Computed values

rev-vdW-DF2 predicts that CO2(ads) → CO(ads) + O(ads) on the Co(0001) surface (remark: this method missed its lab check) has a barrier height from the adsorbed reactant to the transition state of 0.23 eV and a transition-state energy referenced to the vapor-phase reactant of 0.07 eV.
RPBE ΔSCF on r2SCAN+rVV10 geometries gives an O atom (in OH; bonded to H, and to 2 Ir of the surface) of the adsorbed product of the step H2O → OH* + H* (H2O dissociates at a bond to H) on bare Ir(111) slab (coverage = 0.98/nm2) (remark: not checked against measurements; the product may have lower forms) a XPS chemical shift of O 1s vs. O bonded to 2 H in H2O(g) (adsorbate-free surface work function added) of -3.84 eV.
r2SCAN+rVV10 predicts that H2O2 adsorption on the bare alpha-quartz SiO2(0001) slab capped by siloxane bridges (adsorbed without dissociation, 0.70/nm²) has a Q_Bader(adsorbate), net of -0.01 e and an adsorbate-induced shift of the vacuum level of 0.13 eV.
RPBE//r2SCAN+rVV10 gives the removal of one surface atom as Ge(g) on O/Ge(100), coverage 1.6 O nm⁻², adsorbed on the clean p(2×2) buckled-dimer reconstruction (1.28 nm^2 surface supercell) (remark: not checked against measurements; a rebuilt layer, which a real surface needn't reach; an upper bound) a minimum removal energy over the sites sampled, any ligands coming from the surface of 4.16 eV.
ωB97M-V//ωB97X-D3(BJ) gives gaseous YH2 (name: yttrium dihydride) an E(cation//cation) − E(cation//neutral) of -0.10 eV and an E(anion, optimized) − E(anion, neutral geometry) of -0.02 eV.
LAK on r2SCAN geometries gives a Ga atom (bonded to 5 O at 1.81 to 2.28 Å) in amorphous-phase Ga2O3 (pristine structure from quench run 3) (remark: such values missed their lab check; a learned potential made the glass) a ⁷¹Ga NMR quadrupolar coupling parameter C_Q of -27.9 MHz.
rev-vdW-DF2 gives an adlayer of CHC on Al/Sc-terminated Al3Sc(111) (1.16 nm² cell) (remark: not checked against measurements) a ΔE_f per adsorbate at 0.9 nm^-2 vs. CH4(g) and H2(g), mean of 2.96 eV.
r²SCAN predicts that an O atom (bonded to 2 In, 1 Ga and 1 Zn; 2.66 Å from the defect) at an O vacancy (charge +2; the missing O was bonded to 3 In and 1 Ga; nearest metals In at 2.0 Å, Ga at 2.2 Å, In at 2.4 Å, In at 2.8 Å and Zn at 3.5 Å) in amorphous InGaZnO4 of low density (4.75 g/cm³) (remark: not checked against measurements; a learned potential made the glass; without the cell's charged background, about 0.2 eV higher per unit of positive charge; with the core hole its sign may differ) has an O 1s binding energy shift in the initial-state approximation, relative to the O mean in the pristine film of 0.35 eV and an initial-state ΔBE(O 1s) vs. the same atom without the defect of 0.09 eV.
rev-vdW-DF2 predicts that CH3C(O)CHC(CH2)O adsorbed on the Rh(211) surface has an adsorbate net charge from Bader charge analysis of -0.70 e, a work-function difference between the surface with and without the adsorbate, one adsorbate per 1.07 nm² of -0.16 eV and a wavenumber of the stiffest harmonic adsorbate mode of 3071 cm⁻¹.
r2SCAN ΔSCF on r2SCAN+rVV10 geometries predicts that a surface Cl atom (bonded to Hf of the adsorbate; 2.6 Å above the adsorbate-free surface's top heavy atom) beside reacted HfCp2Me2 (split into C11H13ClHf (with Cl from the slab, with no bond to the surface) and CH3 (on Si)) on Cl-terminated Si(100)-(2×1) (one Cl per dimer atom) (coverage = 0.85/nm2) (remark: its lab check passed, but had no case like this; other products may be lower) has a BE(Cl 2p3/2) relative to E_vac of the surface prior to adsorption (single-line experimental calibration) of 203.40 eV.
rev-vdW-DF2 gives the nickel monosilicide (001) surface [Pnma, #62] (outer planes as cut: Si/Ni/Ni/Si at depths of 0.0/0.6/1.3/1.9 Å, axes: 5.2 × 3.4 × 5.6 Å) (remark: not checked against measurements) a surface energy per unit area of 2.08 J/m^2.
PBE0-D3(BJ)/SMD//B3LYP-D4 gives NH2O⁻-mediated Si–N bond breaking in the Si(NH2)2F-NHSiH3 cluster model of silicon nitride in water (explicit solvation by 3 further H2O, 1 mol dm⁻³ etchant, by an associative mechanism) (remark: this method missed its lab check; probably overstates the barrier, as another protonated group would leave first; ωB97M-V's Si-N barriers are far below those from measured etch rates) a largest free energy barrier at 25 °C measured from the reactants or any preceding on- or off-pathway minimum of 63.0 kJ mol⁻¹ and a log10 of the pseudo-first-order Eyring rate constant per bond in s⁻¹ at 25 °C and 1 mol/L etchant of 1.8.
HSE06 gives a Co interstitial in α-aluminum(III) oxide [R-3c, #167] (charge-state-specific ground-state geometry) (remark: the supercell may bias an open shell's anisotropy; not checked against measurements) an ε(+3/+2) − E_VBM at ΔV/V = -1.5% (hydrostatic) of 2.054 eV, an ε(+3/+2) − E_VBM at ΔV/V = +1.5% (hydrostatic) of 2.070 eV, a thermodynamic transition level ε(+3/+2) relative to the valence band maximum under -2% biaxial strain in the (001) plane of 2.043 eV, a thermodynamic transition level ε(+3/+2) relative to the valence band maximum under +2% biaxial strain in the (001) plane of 1.872 eV, a Fermi level above E_V at which the stable charge state changes between +3 and +2, at -1% strain under uniaxial stress along [100] of 2.054 eV and a Fermi level above E_V at which the stable charge state changes between +3 and +2, at +1% strain under uniaxial stress along [100] of 2.030 eV.
r²SCAN gives the Σ19 (116)[1-10] symmetric tilt grain boundary in CsCl-type RhAl a closest Al-Al approach of 2.64 angstrom, a closest Al-Rh approach of 2.42 angstrom and a closest Rh-Rh approach of 2.72 angstrom.
PBEsol + Landauer transport gives the Σ17 (410)[001] symmetric tilt grain boundary in bcc Ta (remark: the same calculation in r2SCAN missed its lab check) a Sharvin-corrected specific resistance of 0.581 fΩ m², a mean electron reflectivity of 51.3 % and an area-normalized Landauer conductance of 0.8828 ×10¹⁵ S/m².
RPBE//rev-vdW-DF2 predicts that the decomposition SiICH2CHCH2* → SiCH2CHCH2* + I* over MnP-structured RhSi (011), Si termination, axes b < a < c (remark: not checked against measurements) has an energy of reaction with all species adsorbed separately of -0.12 eV.
ωB97M-V//ωB97X-D3(BJ) gives the reaction S3(g) + e⁻ → S2⁻(g) + S(g) (parent molecule: trisulfur) (remark: not checked against measurements) a thermochemical onset at 0 K of 0.85 eV.
B2GP-PLYP-D3(BJ)//ωB97X-D3(BJ) gives the gas-phase dissociation ScI2(OH) → ScI2 + OH (remark: not checked against measurements) a bond strength (BDE, 0 K) of 5.57 eV.
r2SCAN+rVV10 predicts that the band of the antisymmetric C-H stretch of CH3 bonded to N (the 2nd highest in wavenumber of 3 such; one mode per cell) at the reacting site after the step N-H* + HfCp(NMe2)3 → N-Hf(C5H5)(NMe2)2* + HNMe2 on β-Si3N4(0001) (NH2: 6.0 nm⁻², NH: 6.0 nm⁻²) (supercell cross-section 1.5 nm²) (remark: not checked against measurements; the product may have lower forms) has an absolute IR intensity A per cell (E-field perpendicular to the surface) of 0.0 km/mol.
PBE0-D3(BJ)//ωB97X-D3(BJ) gives gaseous MoCl2I⁺ (triplet, cation of: dichloroiodomolybdenum) (remark: the singlet is spin-contaminated, so the true gap is probably about twice this) a singlet–triplet electronic energy gap (E_S − E_T) of 0.29 eV.
r²SCAN predicts that interstitial C neighboring interstitial C in 4H-carborundum [P6_3mc, #186] (4H polytype, charge +2, Cs symmetry, atom: one of the defect's two C, with 2 C and 1 Si as neighbours) has a largest principal self-force constant with all other atoms frozen of 100.8 eV/Å², an on-site IFC (intermediate axis, other atoms fixed) of 23.5 eV/Å² and a smallest eigenvalue of the on-site force-constant matrix with all other atoms held fixed of 6.21 eV/Å².
PBE0-D3(BJ) predicts that the gas-phase reaction Ta(NtBu)Et3 → Ta(NtBu)HEt2 + C2H4 (remark: not checked against measurements) has a 298 K reaction enthalpy of 134.7 kJ mol⁻¹ and an entropy change of the reaction at 298 K and 1 bar of 137 J/(mol K).
HSE06 gives O-deficient site (V_O) with added N close to the a-HfO2/a-In2O3 interface (a-HfO2 side of interface 1, d = 5.4 Å) (remark: one site in one model; this method missed its lab check) an a_iso (14N, atom with the most spin, q = 0) of 19.8 MHz.
r²SCAN predicts that Cl bound to the Ti vacancy in titanium disilicide [Fddd, #70] (Cl with 4 Ti and 6 Si neighbors, one Si leaving its site to form the antisite Si_Ti) has a Cl vibrational energy ħω (lowest of three modes, frozen host lattice) of 26 meV, an energy quantum of the second-highest of the three localised chlorine vibrations with the host held fixed of 28 meV and a highest of the three localised-mode energies of chlorine (frozen host) of 32 meV.